{"compound": "cubic gallium phosphide", "system": "As interstitial, charge -1", "method": "DFT (PBEsol)", "remark": "from a small supercell, whose images affect the defect strongly", "As–Ga distance (3rd nearest Ga atom) [angstrom]": 2.81, "As–Ga stretching force constant for the 3rd nearest Ga atom [eV/Å²]": 1.8, "d(As–P) for the 2nd closest P atom [angstrom]": 2.94, "As–P stretching force constant for the 2nd nearest P atom [eV/Å²]": 1.5, "As–P distance (3rd nearest P atom) [angstrom]": 3.12, "As–P stretching force constant for the 3rd nearest P atom [eV/Å²]": 1.3}
{"compound": "wurtzite gallium nitride", "system": "As interstitial, charge +3", "method": "r2SCAN meta-GGA", "shortest As–Ga interatomic distance [angstrom]": 2.48, "spring constant for stretching between arsenic and the closest gallium atom [eV/Å²]": 8.5, "d(As–Ga) for the 2nd closest Ga atom [angstrom]": 2.51, "As–Ga stretching force constant for the 2nd nearest Ga atom [eV/Å²]": 7.4, "d(As–N) for the 4th nearest N atom [angstrom]": 2.51, "spring constant along the line from arsenic to the 4th closest nitrogen atom [eV/Å²]": 0.0}